| Crystal | Symmetry | System | lab value | Theory | Remark | Result |
|---|---|---|---|---|---|---|
| monoclinic zinc tungstate(001) | - | slab thickness = 9.9 Å | - | optB88-vdW | - | ionization potential 8.1 eV |
| AlN | F-43m | (110) surface, 6.2 Å film | AlN (P63mc): ionisation energy = 9.5 eV (air-exposed epitaxial film, unchanged after sputter and anneal, synchrotron ARUPS) | MS2 | - | ionization potential 5.8 eV |
| dicalcium nitride (Ca2N) | No. 166 | (11-20) surface, slab thickness = 3.6 Å | - | r2SCAN+rVV10 | - | calculated band gap 0.0 eV |
| Mg2SnPBr3 | No. 123 | - | - | SCAN | - | volume 25 Å3/atom |
| Ca2Ti2O5S | No. 38 | - | - | SevenNet-0 (machine-learned potential) | - | formation energy -2.9 eV per atom |
| TaTeF2 | P4/mmm | Sb substituting for Te, 1 in 8 | - | rSCAN | - | average DOS within approximately ±0.4 eV of the Fermi level 0.527 states/eV per atom |
| NiCuAg | No. 63 | - | - | EAM (force field) | - | volume 14 Å3/atom |
| ZrCl3 | P63/mcm | P substituting for Cl, 1 in 18 | - | LDA | doubtful: it includes the strain energy of another functional's geometry | ΔE_sub 2.7 eV |
| tetragonal SrHfO3 | I4/mcm | (100) surface, 8.6 Å film | - | PBEsol | - | average nearest-neighbour interatomic distance 2.098 Å; distance between the top and bottom atomic planes of the slab 7.601 Å; minimum nearest-neighbour distance 1.916 Å |
| ordered InTe0.25Se0.5S0.25 | No. 156 | bismuth substituting for tellurium, on 1 of 4 sublattice sites | - | PBE+D3(BJ) | - | ΔE_sub 1.1 eV |
| ZrTiN | No. 31 | - | - | LDA | - | average DOS within approximately ±0.2 eV of the Fermi level 0.508 states/eV per atom; polycrystalline shear modulus in the Voigt-Reuss-Hill approximation 109.0 GPa; Hill-averaged Young's modulus 278.9 GPa |
| Sn2S2SeTe | P1 | Br substituting for S (site 4 of 4), 1 in 8 | - | optB88-vdW | doubtful: it includes the strain energy of another functional's geometry | ΔE_sub -0.7 eV |
| GdYIn2O6 | No. 8 | - | - | PBE | - | maximum local spin moment 6.770 μB |
| carbon (C) | - | substitutional boron in a sheet, with 12.5% boron and +2% equibiaxial strain in the sheet plane | - | PBEsol | doubtful | work function Φ 5.6 eV |
| PdZnP4 | No. 7 | gold substituting for palladium, on 1 of 4 sublattice sites | - | PBEsol | - | ΔE_sub 1.4 eV |
| TiSnSe4 | No. 12 | two-dimensional structure, 1-layer | - | PBE+D3(BJ) | - | formation energy -0.6 eV per atom |
| CdH2O2 | P-3m1 | sheet, 3 layers | - | r2SCAN+rVV10 | - | electron effective mass 0.32 m₀ |
| NaLiSbNbO6 | No. 146 | - | - | PBE | doubtful: the cell and its end members may not have kept one structure | ΔE_mix vs. R3 Li2SbNbO6 and R3 Na2SbNbO6 19.09 meV atom⁻¹ |
| ordered Ba0.5Sr0.5TiO3 | No. 44 | - | Ba0.5Sr0.5TiO3 (alloy, Pm-3m): optical gap = 3.05 eV (film, spin-coated at 5500 rpm on Si(100), annealed 850 C, reflectance Tauc plot) | HSEsol | - | calculated widest gap in the density of states around EF 3.519 eV; calculated energy gap between occupied and unoccupied states 3.519 eV |
| aluminum (Al) | - | (110) surface, slab thickness = 14.2 Å | Al (Fm-3m): mean surface energy = 0.98 J/m² | EAM (force field) | - | surface energy σ 1.0 J/m^2 |
| Li2TaNbO6 | R3 | - | - | B3LYP | - | calculated band gap 5.3 eV |
| MnSiSb2 | No. 156 | - | - | PET-OMat-S (machine-learned potential) | - | polycrystalline shear modulus in the Voigt-Reuss-Hill approximation 6.66 GPa; Hill-averaged Young's modulus 18.78 GPa; elastic tensor component C11 36.41 GPa; elastic tensor component C12 23.33 GPa; elastic tensor component C13 40.31 GPa; elastic tensor component C33 100.4 GPa |
| GeSc2Te4(100) | No. 119 | slab thickness = 14.6 Å | - | PBEsol | - | EA 4.4 eV |
| rhombohedral nickel carbide | - | - | - | PBEsol | - | average DOS within approximately ±0.2 eV of the Fermi level 0.649 states/eV per atom |
| CoPtSi4 | R-3m | neutral Co-on-Pt antisite, 24-atom cell, from the pure elements | - | MACE-MPA-0 (machine-learned potential) | - | formation enthalpy 0.2 eV |
| ordered Cd0.4Hg0.6Se0.2Te0.8 | No. 44 | - | - | Stillinger-Weber (force field) | without LO-TO splitting | ω_max(Γ) 202 1/cm |
| zinc-blende aluminium phosphide | No. 216 | neutral phosphorus on the aluminum site, supercell size: 54 atoms, chemical potential limit: P-rich | - | PBE+D3(BJ) | doubtful: it includes the strain energy of another functional's geometry | formation enthalpy 1.7 eV |
| YPb3(111) | No. 221 | slab thickness = 14.1 Å | - | PET-OMat-S (machine-learned potential) | - | surface energy σ 0.3 J/m^2 |
| MgAl2H8 | - | Pb substituting for Al in a sheet, 1 in 8 | - | PBE | doubtful: the moment doesn't fit the electron count, so bands are partly filled on this k-mesh | calculated widest gap in the density of states around EF 3.007 eV; calculated energy gap between occupied and unoccupied states 0.000 eV |
| TeSe | No. 5 | - | - | LDA | - | volume 27 Å3/atom |
| AuGaO3(010) | No. 9 | slab thickness = 12.5 Å | - | PBEsol | - | ionization potential 6.3 eV |
| AgAsO3 | No. 167 | - | - | MACE-MPA-0 (machine-learned potential) | - | formation energy -0.8 eV per atom |